Simulation summary

SeS2 (C2), P1 order with 67% unlike pairs; PET-OMAD-S+D3(BJ) (machine-learned potential) (remark: doubtful: it relaxed to a cell whose proportions differ from the given one's by over 8%); energy relative to the C2 order with 67% unlike pairs -0.916 meV/atom